First-principles data

Ce3Ni2Ga2 (Pbcm) by r2SCAN => states at the Fermi level per eV per atom of its element (Ce 5d) 0.71, states at the Fermi level per eV per atom of its element (Ce 4f) 1.68, states at the Fermi level per eV per atom of its element (Ni 3d) 0.37, states at the Fermi level per eV per atom of its element (Ga 4s) 0.017, states at the Fermi level per eV per atom of its element (Ga 4p) 0.38
Ni6Zn5Al (P2/m) by r2SCAN => states at the Fermi level per eV per atom of its element (Ni 3d) 0.32, states at the Fermi level per eV per atom of its element (Zn 3d) 0.010, states at the Fermi level per eV per atom of its element (Al 3p) 0.31